Calculated properties

* orthorhombic Al2HfSi (space group No. 63): r²SCAN avg. Bader vol. (Hf) 15.7 Å³, avg. Bader vol. (Al) 11.6 Å³, avg. Bader vol. (Si) 26.4 Å³
* tetragonal SbTe3 (space group No. 123): r2SCAN+rVV10 avg. Bader vol. (Sb) 29.3 Å³, avg. Bader vol. (Te) 32.0 Å³